First-principles data

Formula & Symmetry & Case & Method & Volume [Å³/atom] \\
\hline
triclinic InSbTe3 & No. 2 & - & PBE+D3(BJ) & 31 \\
tetragonal Al4CoPt & No. 123 & - & LDA & 16 \\
monoclinic Ge2Si4Ta3 & No. 5 & -1% strain applied along the [100] axis & PET-OMat-S (machine-learned potential) & 15 \\
tetragonal Ca2In2O5 & No. 139 & - & r²SCAN & 15 \\